Computed values

compound  space group  functional  excess of the least direct gap over the band gap by DD-r2SCANH [eV]
defect chalcopyrite CdGa2Te4  I-4  DD-r2SCANH with spin-orbit coupling  0.00
Cd2Si2As3P  C2  DD-r2SCANH with spin-orbit coupling  0.00